First-principles data

PBEsol on r2SCAN+rVV10 geometries run on perovskite-phase BaZrO3 with 1 scandium substituted for zirconium and 1 hydrogen interstitial for every 8 formula units, lowest arrangement found, stress-free, space group Pm, pseudocubic axes a ≤ b ≤ c (remark: this method missed its lab check) finished: optical permittivity along a = 4.88, optical permittivity along b = 4.81, optical permittivity along c = 4.91
HSE06+D3(BJ) run on W on Hf's site near the interface of amorphous HfO2 on monolayer WSe2, 5.9 Å into the amorphous HfO2 from interface 1, at a site bonded to 7 O (remark: one site in one model) finished: net spin moment (charge state 0) = 2 μB, length of the W atom's shortest bond, to O (charge state 0) = 2.057 Å, intrinsic atomic orbital (IAO) charge of the W atom (charge state 0) = 1.63 e, largest Hirshfeld spin of one atom, on W (charge state 0) = 1.57 μB
HISS run on an O vacancy with added 2 F near the interface of amorphous HfO2 on amorphous Al2O3, 0.1 Å into the amorphous Al2O3 from interface 1 (remark: one site in one model; includes a wider rearrangement of the stack; its depth differs with its charge; not checked against measurements) finished: binding energy (positive if bound) relative to 2 free F atoms (charge 0 before and after) = 13.52 eV, binding energy (positive if bound) relative to 2 free F atoms (Fermi level at the CBM of amorphous HfO2) = 12.58 eV
HSE06 on r2SCAN geometries run on amorphous ternary oxide containing indium and zinc in a mole ratio of 5 to 1, O atom (bonded to 1 In and 3 Zn; 3.67 Å from the defect) at interstitial H (charge -1; as H on metal; nearest metals In at 1.9 Å, In at 2.0 Å, In at 2.9 Å, Zn at 3.1 Å and Zn at 3.4 Å) (remark: such values missed their lab check; a learned potential made the glass; usually not the lowest form at this charge) finished: quadrupole coupling C_Q of ¹⁷O = 2.01 MHz
GGA-PBEsol run on Co at the Σ9 symmetric tilt GB in fcc Ir with boundary plane (221) and tilt axis [1-10], substituting for Ir, 4.51 solute atoms per nm² finished: magnetic moment of the Co solute = 1.61 μB
r2SCAN+rVV10 run on PH3 on (111)-oriented diamond with a single hydrogen atom bonded to every surface carbon, coverage 1.14 per nm², intact finished: shortest nonbonded distance from adsorbate P to surface H = 2.79 Å, largest change in P-H bond length on adsorption = 0.002 Å
r²SCAN run on amorphous Ta2O5 film with TiN(001) top and bottom electrodes and 5.2 × 10¹⁴ cm⁻² of extra oxygen, O atom (bonded to 2 Ta at 1.90 to 2.05 Å with an angle of 130°; 1.8 Å from the defect's centre; 3.2 Å into the amorphous Ta2O5 from the electrode's outer plane) at an O vacancy (1.9 Å into the amorphous Ta2O5 from the electrode's outer plane) in a stack (remark: one small model of the interface; a lower structure may be missing) finished: Bader charge of O (ground state) = -1.24 e, gain of electrons on the atom with a core hole (in the bands within about 1 eV of the Fermi level) = 0.00
PBEsol ΔSCF on r2SCAN+rVV10 geometries run on clean, distorted cubic TaN(100) surface, C atom (bonded to 2 H, C and Zn, and to Ta of the surface; one of 2 alike) of intact adsorbed ZnEt2, coverage 0.65 per nm² (remark: not checked against measurements; the thin slab distorts; the surface is metastable, as it has a lower form; the slab is probably too thin, so it may be 0.4 eV off) finished: core-level C 1s binding-energy shift (relative to C bonded to 2 H, C and Zn in gaseous ZnEt2, after adding the adsorbate-free surface's work function) = -1.38 eV
HSE06 ΔSCF on r2SCAN geometries run on amorphous In-Ga-Zn oxide (In:Ga:Zn = 2:3:1), O atom (of those within 4 Å) whose 1s level changes most at an O vacancy holding one H (charge +1) (remark: not checked against measurements; a learned potential made the glass; without the cell's charged background, about 0.2 eV higher per unit of positive charge; some sites include a lasting rearrangement of the glass) finished: core-level O 1s binding-energy shift (relative to its element's mean in the defect-free film, mean over 24 sites) = 0.15 eV, core-level O 1s binding-energy shift (relative to its element's mean in the defect-free film, lowest of 24 sites) = -0.45 eV, core-level O 1s binding-energy shift (relative to its element's mean in the defect-free film, highest of 24 sites) = 0.89 eV, core-level O 1s binding-energy shift (relative to its element's mean in the defect-free film, mean over the 3 sites where it's bonded to 2 Ga and 1 Zn) = 0.24 eV, core-level O 1s binding-energy shift (relative to its element's mean in the defect-free film, mean over the 3 sites where it's bonded to 2 In and 1 Ga) = 0.08 eV, core-level O 1s binding-energy shift (relative to its element's mean in the defect-free film, mean over the 3 sites where it's bonded to 2 In and 2 Ga) = 0.04 eV
r²SCAN run on monoclinic HfO2 in P21/c, C on O's site next to La on Hf's site, on the O site with 4 Hf neighbours at a mean 2.20 Å, net spin 1 μB at charge 0 and 0 μB at charge -1 (remark: the host also self-traps holes; such barriers missed their lab check, and real ones can be far lower) finished: classical capture barrier from the configuration-coordinate curves (hole capture at charge -1) = 0.53 eV, Marcus capture barrier (hole capture at charge -1) = 0.48 eV
HSE run on wurtzite AlN in P63mc, complex formed by a substitutional Mg impurity at the Al site and an Al vacancy, charge 0, spin 1, about Cs symmetry, nucleus: N with 3 Al at 1.89 to 1.90 Å, with the most spin (remark: the ground state is unsure; may be spin-contaminated) finished: isotropic ¹⁴N hyperfine coupling a = 13.0 MHz, axial ¹⁴N hyperfine coupling b (A∥ = a + 2b) = 19.0 MHz, quadrupole coupling eQVzz/h of ¹⁴N = 5.75 MHz, field-gradient asymmetry η = 0.01, net spin on the atom (in its Voronoi cell) = 0.856 electrons, net s spin on the atom (in its PAW sphere) = 0.020 electrons
r²SCAN run on amorphous ternary oxide containing gallium and zinc in a mole ratio of 1 to 1, O atom (bonded to 2 Ga and 1 Zn; 2.67 Å from the defect) at an O vacancy holding two H (charge 0; as two H on metals; the missing O was bonded to 2 Ga and 1 Zn; nearest metals Ga at 1.7 Å, Ga at 2.9 Å, Ga at 3.1 Å, Zn at 3.6 Å and Ga at 3.7 Å) (remark: not checked against measurements; a learned potential made the glass; includes a lasting rearrangement of the glass; with the core hole its sign may differ) finished: initial-state O 1s binding-energy shift (relative to its element's mean in the defect-free film) = -0.28 eV, initial-state O 1s binding-energy shift (relative to the same atom without the defect) = -0.39 eV
HSE06 on r2SCAN geometries run on a-In–Ga–Zn–O with cation ratio In:Ga:Zn = 3:1:2, O atom (bonded to 2 In and 1 Ga; 2.58 Å from the defect) at an O vacancy holding two H (charge 0; as two H on metals; the missing O was bonded to 2 In, 1 Ga and 1 Zn; nearest metals In at 2.0 Å, In at 2.2 Å, Ga at 2.3 Å, Zn at 2.8 Å and Ga at 3.3 Å) (remark: such values missed their lab check; a learned potential made the glass; includes a lasting rearrangement of the glass) finished: quadrupole coupling C_Q of ¹⁷O = 5.36 MHz
r²SCAN run on P at the Cu(111)/N-terminated wurtzite AlN(000-1) coincidence interface, one solute atom per 0.72 nm², matched at 13:9 surface cells, rotated by 13.9°, AlN strained by -2.2% and -2.2% (remark: this method missed its lab check; an idealized interface, with no sites tried inside the AlN; the cell's two interfaces act on each other across the thin layer; the fracture surfaces are metastable; the conductor would break within itself first) finished: Rice-Wang change in the work of separation per solute atom (negative if embrittling) (solute on the Cu fracture surface) = -1.20 eV, change in the work of separation per area (solute on the Cu fracture surface) = -0.27 J/m²
RPBE at r2SCAN's lattice run on zinc-blende ZnSe, complex formed by a substitutional N impurity at the Se site and a Se vacancy, charge +1, Cs symmetry, local vibrational mode: the 3rd highest of 4, mainly a stretch of Zn-N (remark: the structure may be metastable in r2SCAN) finished: harmonic wavenumber (64-site cell, one k-point) = 490 cm-1
rev-vdW-DF2 run on Al(CH3CH(CH2)CH3)2(dmap) adsorbed on Al-terminated NiAl(100), dmap: 1-dimethylamino-2-propoxide (remark: this method missed its lab check on binding energies) finished: harmonic free energy of adsorption at 10 Pa (200 °C) = -1.08 eV, harmonic free energy of adsorption at 10 Pa (300 °C) = -0.75 eV, harmonic free energy of adsorption at 10 Pa (400 °C) = -0.43 eV